Simulation summary

Nb<sub>2</sub>AlC(0001) with a TaO<sub>2</sub>(100) overlayer / r2SCAN+rVV10 / work of separation: 3.01 J/m² / shortest distance across: 2.07 Å / contact potential: -0.0853 eV
Fm-3m Fe3Si(100) on Pmc21 AlInN2(100) [wurtzite (11-20)] / r2SCAN+rVV10 / shortest distance across: 1.95 Å / interface dipole: 0.362 eV
R-3m Ba3V2O8(01-12) on Fd-3m Si(100), fit 2 / r2SCAN+rVV10 / work of separation: 1.11 J/m² / shortest distance across: 1.70 Å / interface dipole: -2.10 eV
BiI<sub>3</sub>(0001) with an Au(111) overlayer / r2SCAN+rVV10 (remark: this method failed a lab check: work of separation) / work of separation: 0.433 J/m²
ordered PbTe<sub>0.5</sub>Se<sub>0.5</sub> in R-3m / HSE06 / least vertical distance from the electrons' band to the next, near its edge, in HSE06, up to 5 eV: 1.40 eV
InP/ZnS<sub>0.375</sub>Te<sub>0.625</sub> heterojunction (substrate: InP(110)) / HSE06+SOC (remark: this method failed a lab check: barrier for electrons) / electron barrier from the first layer into the second: 0.516 eV
PrNbO<sub>4</sub>(110) grown on Ge(111), fit 2 / r2SCAN+rVV10 with HSE06 band edges (remark: 4f levels left out) / valence offset (film less substrate): -3.35 eV / conduction offset (film less substrate): 1.21 eV
Ga<sub>3</sub>Hf<sub>2</sub>Ni in Cm / r2SCAN / mass that the first step takes up as Mg: 1.3 %
Ga on GaSb(110) / r2SCAN with HSE06 band edges (remark: this method failed a lab check: a barrier's change between two contacts on one III–V crystal; this method failed a lab check: a barrier's change between two nitrides or other such compounds on Si or Ge) / electron barrier: 0.542 eV / hole barrier: -0.00478 eV; vs experiment: Ga on GaSb: Schottky barrier for electrons = 0.47 eV (single crystal, (110) face, in situ cleaved, n-type, UPS)
P63/mcm Sc5Si3(10-10) on Pm-3m NdCd(100) / r2SCAN+rVV10 / work of separation: 2.17 J/m² / shortest distance across: 2.95 Å / contact potential: 1.76 eV
CaF<sub>2</sub>(111) grown on CaZnF<sub>4</sub>(101), fit 2 / r2SCAN+rVV10 with HSE06 band edges / valence offset (film less substrate): 0.00658 eV / conduction offset (film less substrate): 1.68 eV
ordered Ba<sub>3</sub>Sb<sub>0.5</sub>P<sub>1.5</sub> in P2<sub>1</sub>/m / HSE06 / least vertical distance from the electrons' band to the next, near its edge, in HSE06, up to 5 eV: 0.12 eV
HgI<sub>2</sub>(001) grown on Er<sub>2</sub>O<sub>2</sub>Se(0001) / r2SCAN+rVV10 with HSE06 band edges (remark: 4f levels left out) / valence offset (film less substrate): -1.54 eV / conduction offset (film less substrate): -2.74 eV
HfO<sub>2</sub>–AlPb interface / r2SCAN (remark: a learned potential made the glass; this method failed a lab check: effective work function on HfO₂) / effective work function: 3.64 eV
Cmcm TiSi2(010) on Fd-3m SrPd2(100) / r2SCAN+rVV10 / work of separation: 2.78 J/m² / shortest distance across: 2.32 Å / contact potential: 0.371 eV
Fm-3m KCl(100) on P63mc CdSe(10-10) / r2SCAN+rVV10 / work of separation: 0.254 J/m² / shortest distance across: 2.68 Å / interface dipole: -1.23 eV